[r2SCAN meta-GGA] amorphous gallium zinc oxide with an atomic Ga:Zn ratio of 2:1, Ga atom (bonded to 4 O; 2.79 Å from the defect) at interstitial H (charge +1; as a hydroxyl; nearest metals Zn at 2.4 Å, Ga at 2.4 Å, Ga at 2.6 Å, Zn at 2.6 Å and Ga at 2.8 Å) (remark: not checked against measurements; a learned potential made the glass; includes a lasting rearrangement of the glass; without the cell's charged background, about 0.2 eV higher per unit of positive charge; with the core hole its sign may differ): initial-state Ga 1s core-level binding energy shift relative to the Ga average in the defect-free film = 0.32 eV, initial-state Ga 1s core-level binding energy shift relative to the same atom in the defect-free structure = -0.02 eV